First-principles data

We ran transition-state theory on r2SCAN+rVV10 on the reaction O-H* + MoO2Cl2 → O-MoO2Cl* + HCl at a full inhibitor layer of hexamethyldisilazane (bound by SiMe3(NHSiMe3) + H* → SiC3H9* + SiC3H11N; 2.8 per nm²) on amorphous SiO$_2$ surface bearing 4.1 OH groups per nm² (1.45 nm² cell, gas at 10 Pa) (remark: not checked against measurements; one patch of a glass that a learned potential made; the slab has a lower form; with estimated vibrations) and found that its log10 of net reaction events per site per second at 250 °C, disregarding competing reactions is -7.8, its log10 of net reaction events per site per second at 400 °C, disregarding competing reactions is -6.3 and its log10 of net reaction events per site per second at 550 °C, disregarding competing reactions is -5.4.